Simulation summary

Q: What does LAK on r²SCAN geometries give for an O atom (bonded to 2 In and 1 Zn; 3.80 Å from the defect) at an O vacancy holding one H (charge +1; as H on metal; the missing O was bonded to 1 Ga and 3 Zn; nearest metals Ga at 1.8 Å, Zn at 2.1 Å, Zn at 2.3 Å, Zn at 2.8 Å and Zn at 2.9 Å) in amorphous phase of InGaZnO$_4$ (270 K/ps quench) (remark: such values missed their lab check; a learned potential made the glass)?
A: The quadrupole coupling C_Q of ¹⁷O is 4.73 MHz.

Task: estimate the LAK on r²SCAN geometries result for an O atom (bonded to 1 In and 3 Zn; to 1 In and 2 Zn without the defect; 3.92 Å from the defect) at interstitial H (charge -1; as a hydroxyl; nearest metals In at 2.5 Å, In at 2.6 Å, Zn at 2.6 Å, Zn at 2.7 Å and In at 2.9 Å) in amorphous mixed oxide of indium, gallium and zinc in the atomic proportions 5:1:6 (remark: such values missed their lab check; a learned potential made the glass; it may ionize in a larger cell; metals trap two of the electrons, and in HSE06 such forms are almost never as stable as charge +1; includes a lasting rearrangement of the glass).
Answer: quadrupole coupling C_Q of ¹⁷O -2.56 MHz

Q: What does r²SCAN with semicore states give for an O atom (bonded to 3 In and 1 Ga at 1.93 to 2.50 Å) in amorphous mixed oxide of indium, gallium and zinc in the atomic proportions 10:1:1 (sample 3, generated by quenching, no defect introduced) (remark: such values missed their lab check; a learned potential made the glass)?
A: The quadrupole coupling C_Q of ¹⁷O is 3.52 MHz.

Q: What does r²SCAN with semicore states give for an O atom (bonded to 4 In at 2.13 to 2.19 Å) in amorphous mixed oxide of indium, gallium and zinc in the atomic proportions 3:1:1 (sample 1, generated by quenching, no defect introduced) (remark: such values missed their lab check; a learned potential made the glass)?
A: The quadrupole coupling C_Q of ¹⁷O is 2.35 MHz.